Computed values

Compound & Space group & Case & Functional & Remark & Result \\
\hline
pristine (100) surface of TiN & - & pyrrole adsorbed, 1.16 nm² periodic slab model & r2SCAN+rVV10 & not checked against measurements & adsorption energy of the intact molecule, negative when bound -0.80 eV \\
O_i in a-In-Ga-O (In:Ga = 2:1) & - & peroxo site, q = 0 geometry: d(O–Ga) = 1.98 Å, d(O–In) = 2.26 Å, d(O′–In) = 2.22 and 2.24 Å, E_F = E_C, vs. ½O₂ & DFT (r2SCAN) & a learned potential made the glass; not checked against measurements, and a related check on crystals missed; a single hole may be bound too weakly; one site in one model & formation energy of the defect in the -1 charge state 0.38 eV \\
rutile-type TiO₂ with 1 substitutional Zn on the Ti sublattice and 1 vacancy on the O sublattice per 12-formula-unit cell & - & stress-free Pm cell, most stable ordering found, in the frame of the ideal rutile cell with a ≤ b & DFT-PBEsol & not checked against measurements & unit-cell dimension a 4.609 Å; unit-cell dimension b 4.609 Å; c-axis length 2.954 Å; volume per f.u. 31.37 Å3; max(abs(α − 90°), abs(β − 90°), abs(γ − 90°)) 1.2 deg \\
GaAs (gallium monoarsenide) & F4̄3m, No. 216 & tensile loading in the [110] direction, uniaxial stress state & DFT (r2SCAN) & - & transverse strain perpendicular to the loading direction and to [001] at 30% tensile strain 0.5 %; transverse strain perpendicular to the loading direction and to [001] at 32.5% tensile strain 0.3 % \\